DFT results

| Crystal | Space group | Case | Theory | Remark | Result | lab value |
|---|---|---|---|---|---|---|
| GeS | - | two-dimensional (2D) nanosheet, +1.5% uniaxial strain along a shortest lattice vector | HSE06@PBE | - | E_vac − E_VBM 5.44 eV | - |
| ZrSn3S8 | R-3m | -1.5% biaxial strain in the (0001) plane | PBEsol | - | a-axis length 7.209 Å; c-axis lattice parameter 18.01 Å; crystal density 4.326 g/cm3; average nearest-neighbor distance 2.559 Å; minimum first-shell coordination distance d_min of Zr 2.572 Å; maximum first-shell bond length around zirconium 2.572 Å | - |
| cubic Ru-Cu compound RuCu2 | Fm-3m | - | PBE | doubtful | density of states within about 0.2 eV of the Fermi energy 0.618 states/eV per atom; spin polarization P close to the Fermi level -44.24 % | - |
| trigonal Pt-Ni-Al compound PtNiAl3 | P3m1 | - | PBE | - | stiffness matrix element C33 285.7 GPa; stiffness matrix element C44 81.93 GPa | - |
| Ge6SeTe5 | Cm | -1% biaxial strain in the (001) plane | SCAN | - | strain energy 1.134 meV atom⁻¹; mean in-plane normal stress in the tension-positive convention -0.647 GPa | - |
| rhombohedral BiTlSeTe | R3m | -2% biaxial strain in the (0001) plane | PET-MAD-S 1.6 (machine-learned potential) | - | strain energy 3.727 meV atom⁻¹; mean in-plane normal stress in the tension-positive convention -0.919 GPa | - |
| h-BN | P63/mmc | +2.4% uniaxial strain along [11-20], other dimensions held | SCAN | - | calculated band gap Eg 3.88 eV | unstrained BN (hexagonal, P63/mmc): band gap 5.9 eV (direct) |
| monoclinic vanadium tin sulfide VSnS4 | P2/m | +1.6% uniaxial strain along [001] | LDA | - | magnetic moment 0.08 μB per atom | - |